DFT results

| Formula | System | Functional | Remark | ¹¹⁵In isotropic hyperfine constant [MHz] | ¹¹⁵In anisotropic HF coupling A_aniso (A∥ = A_iso + 2A_aniso) [MHz] |
|---|---|---|---|---|---|
| c-In₂O₃ | Te_O, charge +1, spin 1/2, about C1 symmetry, nucleus: In with 6 O at 2.12 to 2.25 Å, 4.24 Å from the atom with the most spin | DD-PBE0 on HSE06 geometries | this charge is never the stable one; the isotropic part lacks core polarization | 87.7 | 6.07 |
| InP | Ga_P, charge 0, spin 1, about C3v symmetry, nucleus: In with 4 P at 2.56 Å, 4.92 Å from the atom with the most spin, mean of 3 alike | HSE06 | the ground state is unsure; the isotropic part lacks core polarization | -12.5 | -0.42 |